{"compound": "NiAs-type scandium monotelluride", "system": "(20-21) surface plane", "method": "GGA-PBEsol", "work function [eV]": 3.22}
{"compound": "tetragonal Cu8 Mn1", "space_group": "I4/mmm, #139", "method": "r2SCAN+rVV10", "cell volume per atom [Å3/atom]": 11.7}
{"compound": "MgSn7Nb8O28", "space_group": "C2", "method": "r2SCANh", "calculated bandgap energy [eV]": 2.97}
{"compound": "tetragonal ordered Ge0.5Si0.5S2", "space_group": "I-4, #82", "system": "Sb dopant on a Si site", "method": "r2SCAN, against HSE06's band edges", "donor transition level below the conduction band minimum [eV]": 1.67, "EA − EV [eV]": 2.15, "depth ΔE of the deepest defect level from the closer of Ec and Ev [eV]": 1.67}